Simulation summary

| Crystal | Symmetry | System | Theory | Result |
|---|---|---|---|---|
| IrCoAl2 | P4/mmm | +2.4% uniaxial strain along [100] | DFT (PBE) | DOS near E_F (about ±0.2 eV) 0.290 states/eV per atom; avg. Fermi velocity v_F 4.304 10⁵ m/s; spin polarization P close to the Fermi level 19.75 %; maximum spin magnetic moment on a single atom 0.313 Bohr magnetons |
| Fe2Co3Ag3 | P4mm | +1.5% uniaxial strain along [001] | DFT-LDA | DOS near E_F (about ±0.2 eV) 0.791 states/eV per atom; maximum spin magnetic moment on a single atom 2.733 Bohr magnetons; strain energy E_s 0.700 meV/atom; uniaxial stress (tension positive) 1.331 GPa |
| rock-salt SnSb | - | +0.5% [001] uniaxial strain | DFT (PBEsol) | DOS near E_F (about ±0.2 eV) 0.450 states/eV per atom; avg. Fermi velocity v_F 13.53 10⁵ m/s; strain energy E_s 0.321 meV/atom; uniaxial stress (tension positive) 0.700 GPa |
| AgLiB2C2 | #164 | - | vdW-DF-cx | DOS near E_F (about ±0.2 eV) 0.044 states/eV per atom |